DFT results

Crystal  Space group  System  Functional  Remark  Result
−3.0% in-plane-strained GaN(101̄0) with no spectator adsorbates  -  reaction NH3(g) + CH3* → NH2* + CH4(g) (exchange with a surface group; the molecule's H atom bonds to the surface group's C atom, and the rest of the molecule stays on the surface) at a surface Ga atom, neighbouring N site occupied by H, cell area 1.24 nm²  r2SCAN+rVV10  -  R(H-C) in the transition-state geometry, new bond 1.25 angstrom; transition-state interatomic distance of the N–H bond broken in the reaction 1.60 angstrom; transition-state interatomic distance of the Ga–C bond broken in the reaction 2.23 angstrom; lower bound on the imaginary mode frequency at the first-order saddle point 641 cm⁻¹
diamond cubic Si  Fd-3m  Al on Si's site next to a vacancy of Si, charge 0, spin 1/2, about C2h symmetry, nucleus: Al with 6 Si at 2.75 to 2.80 Å, part of the defect, 2.75 Å from the atom with the most spin  DD-PBE0 on HSE06 geometries  sensitive to the k-mesh  ²⁷Al CQ 1.98 MHz; spin-up minus spin-down electron count in the atom's Voronoi cell 0.020 electrons
a-HfO₂/a-InGa₃Zn₂O₈ stack  -  O vacancy (charge +2; 5.8 Å into the amorphous HfO2 from the interface; nearest its centre are O at 2.1 Å, Hf at 2.2 Å and O at 2.4 Å) in a stack  PBEsol on HSE06 geometries  atoms' shifts narrowly missed their lab check; one small model of the interface  initial-state contribution to the defect-induced O 1s binding-energy shift of an atom 2.1 Å from the defect's center 0.54 eV; initial-state contribution to the defect-induced Hf 4f binding-energy shift of an atom 2.2 Å from the defect's center 0.46 eV; defect-induced O 1s BE shift without final-state effects (one atom 2.4 Å from the defect center, lower signed value of the 2 site types there) 0.34 eV; defect-induced ΔEB(O 1s) (initial state, one atom 2.4 Å from the defect center, higher of 2 distinct values there) 0.61 eV; defect-induced Hf 4f BE shift without final-state effects (one atom 2.6 Å from the defect center, lower signed value of the 2 site types there) 0.13 eV; defect-induced ΔEB(Hf 4f) (initial state, one atom 2.6 Å from the defect center, higher of 2 distinct values there) 0.42 eV
gaseous OsI  -  name: osmium monoiodide  PBE0-D3(BJ)//ωB97X-D3(BJ)  -  spin-state splitting E_sextet − E_quartet (no ZPE) 0.14 eV
P42/nmc tetragonal ZrO₂, Be on 3.12% of cation sites, compensating O vacancies on 1.56% of O sites  -  polar-phase (001) in-plane lattice, ε∥ = -2%, this phase in its lowest-energy epitaxial orientation, single quasirandom Zr₃₁BeO₆₃ supercell  LDA  not checked against measurements  ε∞ (mean) 5.50
an O vacancy in a stack of monoclinic HfO2(010) between Pt(111) electrodes  -  2.1 Å from the electrode's outer plane at interface 2, at a site bonded to 3 Hf + 1 Pt, 9.4×10¹³ per cm²  r²SCAN  one site in one model; not checked against measurements  defect formation energy at the electrode Fermi level, referenced to O₂ molecules 2.75 eV; reaction energy for O scavenging from this site by the electrode, interstitial incorporation in its interior (negative = exothermic) 3.84 eV; O transfer energy from this site to the nearer interface (negative = favourable) 0.02 eV
Hf on Se's site in free-standing monolayer 1T-HfSe2  -  -  dielectric-dependent range-separated hybrid r2SCAN  the same atoms are lower as another defect; such values missed their lab check  (+1/0) CTL above the VBM 1.34 eV; (+1/0) CTL below the CBM 0.72 eV; (+1/0) transition level referenced to vacuum -5.15 eV; (0/-1) CTL above the VBM 1.74 eV; (0/-1) CTL below the CBM 0.32 eV; (0/-1) transition level referenced to vacuum -4.76 eV
CsCl-type RuAl(110) / 4 atomic planes of bcc Mo(110) / CsCl-type RuAl(110) junction  -  bottom-up layer order, 2:4:2 surface-cell ratio, up to 3.5% applied strain, close-packed rows parallel  GGA-PBEsol  the same calculation in r2SCAN missed its lab check; an idealized interface  W_adh between Mo and the upper RuAl slab 5.71 J m⁻²
charge-compensated Gd/Ge co-doped polar orthorhombic Hf₀.₅Zr₀.₅O₂ (Pca2_1) with Gd on 6.25% and Ge on 3.12% of cation sites and vacancies on 1.56% of O sites  -  σ = 0, single SQS configuration, Zr₁₅Hf₁₄Gd₂GeO₆₃  r2SCAN+rVV10  -  effective number of nearest neighbors of Gd 6.8; mean bond length of gadolinium atoms 2.295 angstrom; effective number of nearest neighbors of Hf 6.6; mean bond length of hafnium atoms 2.128 angstrom; effective number of nearest neighbors of Zr 6.6; mean bond length of zirconium atoms 2.141 angstrom
C2H2 adsorbed on Al-terminated γ-TiAl(110)  -  -  detailed balance with unit sticking on RPBE//rev-vdW-DF2  the same calculation in rev-vdW-DF2 missed its lab check on binding energies  desorption rate constant at 200 °C, log10(k/s⁻¹) -2.7; desorption rate constant at 300 °C, log10(k/s⁻¹) 0.7; desorption rate constant at 400 °C, log10(k/s⁻¹) 3.1
product-side complex on the gas-phase pathway from HN(CH₃)₂ + Si(O)(OSiH₃)₃ to CH₃NHCH₂ + Si(OH)(OSiH₃)₃  -  doublet; second reactant: a molecular model of a non-bridging oxygen, which is an Si-O radical; surface modeled: silica  r2SCAN-D4//ωB97X-D3(BJ)  not checked against measurements  enthalpy relative to the separated reactants at 298 K -162.8 kJ/mol
the aqueous cleavage of the Si-O bond of Si(OH)2F-OSiH3 (a cluster model of SiO2) by HO2⁻ (keeping its O-O bond)  -  3 further explicit waters, etchant at 1 mol/L, associative path  r2SCAN-D4/SMD//B3LYP-D4  this method missed its lab check; the change with temperature is unreliable  log10 of the reaction rate per bond in 1/s from the Eyring equation at 80 °C with 1 M etchant 3.5
aluminium (Al)  Fm3̄m  beryllium on an aluminum site at a coherent twin boundary (CTB) on (111)  r2SCAN (VASP)  not checked against measurements  segregation energy at the site closest to the fault plane (negative = bound) 0.028 eV; minimum segregation energy among sites near the fault, negative if attractive -0.010 eV
gaseous Ru(PhEt)(cod)⁺  -  doublet, cation of: (1,5-cyclooctadiene)(ethylbenzene)ruthenium  ωB97X-D3(BJ)  -  Ru Hirshfeld charge 0.40 e; Hirshfeld charge on the ethylbenzene ligand 0.40 e; Hirshfeld charge on the 1,5-cyclooctadiene ligand 0.19 e; Hirshfeld spin population on the Ru atom 0.71; Hirshfeld spin population on the ethylbenzene ligand 0.10; Hirshfeld spin population on the 1,5-cyclooctadiene ligand 0.19
bare ruthenium(0001)  -  reaction [C11H19O2]* + HfCp(NMe2)3 → NMe2* + [C11H19O2]Hf(C5H5)(NMe2)2* (HfCp(NMe2)3 = (cyclopentadienyl)tris(dimethylamido)hafnium) at a full inhibitor layer of 2,2,6,6-tetramethyl-3,5-heptanedione (enol) (bound by Hthd → C11H19O2* + ½ H2; 1.9 per nm²), simulation cell cross-section 1.57 nm²  r2SCAN+rVV10  not checked against measurements; from a constrained structure, not a true saddle  ΔETS (vs. separated reactants) 2.38 eV; ETS − EIS, with the adsorbed state as initial state (IS) 3.08 eV
sinoite (disilicon dinitride oxide)  -  N vacancy, μ_tot(q = 0) = 1 μB, μ_tot(q = -1) = 0 μB  HSE06 + one-dimensional multiphonon theory  the same atoms are lower as another defect; other routes probably dominate; such values missed their lab check badly, and real capture can be far faster  direct multiphonon-emission cross section for valence-band hole capture at 300 K, q = -1 4.9e-22 cm²; direct multiphonon-emission cross section for valence-band hole capture at 150 K, q = -1 2.9e-22 cm²; direct multiphonon-emission cross section for valence-band hole capture at 450 K, q = -1 1.8e-21 cm²; hole capture coefficient Cp at 300 K by direct multiphonon capture, initial charge state -1 3.8e-15 cm³/s; apparent activation energy Eσ for hole capture at charge -1, from the cross-section near 300 K 0.06 eV